formula  space group  case  functional  result
SnTcO4  I4_1md  (100) face  DFT-r2SCAN  surface energy 1.32 J/m²
SiPN3  Cc  -  diffusion Monte Carlo on cohesion (with LDA's fixed nodes)  DMC cohesive energy 5.32 eV per atom
YGa4N5  Cmc2_1  -  DFT-r2SCAN  mass density 6.05 g/cm³; formation energy ΔEcp relative to the most competing phases 54 meV atom⁻¹; atomization energy per atom 4.80 eV per atom
Cu4SnO4  Pcca  -  r²SCAN+rVV10  net magnetization 0.00 μB per atom